Calculated properties

The Alᵢ defect in orthorhombic Ge3 Si1 Ti2 in C222₁ was studied in r2SCAN (remark: with the framework broken), where its binding energy of one added Al atom equals -3.00 eV.

Within r2SCAN, the Alᵢ defect in tetragonal magnesium ruthenium oxide (MgRu₂O₆) in P4₂/mnm (remark: may include the filling of a band) is found to have a binding energy of one added Al atom of 5.63 eV and a voltage for one added Al atom of 1.88 V.

The Alᵢ defect in orthorhombic Nb-W compound NbW₅ in Cmmm was studied in r2SCAN, where its binding energy of one added Al atom equals -7.82 eV, its voltage for one added Al atom equals -2.61 V, its volume that one added Al atom takes up equals 23.1 Å³ and its change of the cell's net moment with one Al atom added equals 0.00 μB.

Within r2SCAN, the Alᵢ defect in tetragonal B2 Fe5 Si1 in I4/mcm (remark: with one B atom pushed out of its site, with the framework broken) is found to have a binding energy of one added Al atom of -2.95 eV.

Within r2SCAN, the Alᵢ defect in orthorhombic Pd-Au compound Pd₄Au₃ in Immm is found to have a binding energy of one added Al atom of 0.36 eV, a voltage for one added Al atom of 0.12 V, a volume that one added Al atom takes up of 21.7 Å³ and a change of the cell's net moment with one Al atom added of 0.00 μB.

The Alᵢ defect in hexagonal N2 Si1 Ti3 in P6₃/mmc was studied in r2SCAN (remark: with the framework broken), where its binding energy of one added Al atom equals -2.30 eV.

Within r2SCAN, interstitial Al in CrN2 in P63/mmc (remark: may include the filling of a band, with the framework broken) is found to have a binding energy of one added Al atom of -5.47 eV.

Within r2SCAN, the Alᵢ defect in cubic vanadium carbide (V₈C₇) in P4₃32 is found to have a binding energy of one added Al atom of -5.01 eV, a voltage for one added Al atom of -1.67 V, a volume that one added Al atom takes up of 11.9 Å³ and a change of the cell's net moment with one Al atom added of 0.00 μB.

Interstitial Al in Ti4GeN2 in Cmcm was studied in r2SCAN (remark: with one N atom pushed out of its site, with the framework broken), where its binding energy of one added Al atom equals -5.24 eV.

The Alᵢ defect in orthorhombic Sb2 Sc3 Te1 in Immm was studied in r²SCAN+rVV10, where its binding energy of one added Al atom equals -2.97 eV, its voltage for one added Al atom equals -0.99 V, its volume that one added Al atom takes up equals 23.0 Å³ and its change of the cell's net moment with one Al atom added equals 1.75 μB.

Within r²SCAN+U, the Alᵢ defect in monoclinic Mn1 Na2 O8 Sr1 V2 in P2₁/c (remark: with the framework broken) is found to have a binding energy of one added Al atom of 0.33 eV.